First-principles data

[rev-vdW-DF2] C2H5(a) → CH3CH(a) + H(a) on the Al-terminated (110) face of Al3Ta: transition-state C–H bond length for the bond being broken = 1.68 Å, absolute value of the transition-state imaginary frequency, frozen slab = 802 cm-1, Bader charge on the adsorbate in the transition state (net) = -1.59 e, ZPE correction to the forward barrier = -0.17 eV
[rev-vdW-DF2] the reaction CH2CHCHCO* + O* → CHCHCHCO* + OH* on Ru(0001): transition-state C–H bond length for the bond being broken = 1.54 Å, forming H-O bond distance at the TS = 1.36 Å, absolute value of the transition-state imaginary frequency, frozen slab = 1559 cm-1, Bader charge on the adsorbate in the transition state (net) = -1.56 e, ZPE correction to the forward barrier = -0.21 eV
[rev-vdW-DF2] CH3N(ads) → CH2N(ads) + H(ads) on Al3Sc(111) with mixed Al/Sc termination: transition-state C–H bond length for the bond being broken = 1.79 Å, absolute value of the transition-state imaginary frequency, frozen slab = 801 cm-1, Bader charge on the adsorbate in the transition state (net) = -1.92 e, ZPE correction to the forward barrier = -0.18 eV
[rev-vdW-DF2] reaction Ir(MeCp)* → Ir(cyclo[C(CH2)CHCHCHCH])* + H* on Ir(211): transition-state C–H bond length for the bond being broken = 1.41 Å, absolute value of the transition-state imaginary frequency, frozen slab = 846 cm-1, Bader charge on the adsorbate in the transition state (net) = 0.27 e, ZPE correction to the forward barrier = -0.15 eV
[rev-vdW-DF2] CH3CHCH2(ads) → CH2CHCH2(ads) + H(ads) on the Ni(111) surface: transition-state C–H bond length for the bond being broken = 1.44 Å, absolute value of the transition-state imaginary frequency, frozen slab = 823 cm-1, Bader charge on the adsorbate in the transition state (net) = -0.21 e, ZPE correction to the forward barrier = -0.13 eV
[rev-vdW-DF2] CH3C(CH3)NC(CH3)NC(CH2)CH2(ads) → CH3C(CH2)NC(CH3)NC(CH2)CH2(ads) + H(ads) on the Cu(111) surface: transition-state C–H bond length for the bond being broken = 1.59 Å, absolute value of the transition-state imaginary frequency, frozen slab = 949 cm-1, Bader charge on the adsorbate in the transition state (net) = -0.68 e, ZPE correction to the forward barrier = -0.20 eV
[rev-vdW-DF2] CHNH(ads) → CNH(ads) + H(ads) on the Mo(321) surface: transition-state C–H bond length for the bond being broken = 1.49 Å, absolute value of the transition-state imaginary frequency, frozen slab = 866 cm-1, Bader charge on the adsorbate in the transition state (net) = -1.31 e, ZPE correction to the forward barrier = -0.17 eV
[rev-vdW-DF2] (CH3)3CNH2(ads) → CH3C(CH2)(CH3)NH2(ads) + H(ads) on the Rh(111) surface: transition-state C–H bond length for the bond being broken = 1.52 Å, absolute value of the transition-state imaginary frequency, frozen slab = 946 cm-1, Bader charge on the adsorbate in the transition state (net) = 0.13 e, ZPE correction to the forward barrier = -0.16 eV
[rev-vdW-DF2] the reaction CH2CHCHCCCH2* → CH2CCCHCHCH* + H* on Al/Ir-terminated IrAl(110): transition-state C–H bond length for the bond being broken = 1.48 Å, absolute value of the transition-state imaginary frequency, frozen slab = 672 cm-1, Bader charge on the adsorbate in the transition state (net) = -1.05 e, ZPE correction to the forward barrier = -0.15 eV
[rev-vdW-DF2] decomposition of adsorbed CH2CH to adsorbed C2H2 and adsorbed H on silicon-terminated TiSi(210) (indexed with b < c < a): transition-state C–H bond length for the bond being broken = 1.52 Å, absolute value of the transition-state imaginary frequency, frozen slab = 949 cm-1, Bader charge on the adsorbate in the transition state (net) = -1.79 e, ZPE correction to the forward barrier = -0.12 eV
[rev-vdW-DF2] the reaction CH* → C* + H* on Si-terminated Mo3Si(110): transition-state C–H bond length for the bond being broken = 1.61 Å, absolute value of the transition-state imaginary frequency, frozen slab = 1063 cm-1, Bader charge on the adsorbate in the transition state (net) = -1.51 e, ZPE correction to the forward barrier = -0.13 eV
[rev-vdW-DF2] the reaction HCHO* → HCO* + H* on Ni/Si-terminated NiSi(010) (axes b < a < c): transition-state C–H bond length for the bond being broken = 1.75 Å, absolute value of the transition-state imaginary frequency, frozen slab = 849 cm-1, Bader charge on the adsorbate in the transition state (net) = -1.52 e, ZPE correction to the forward barrier = -0.15 eV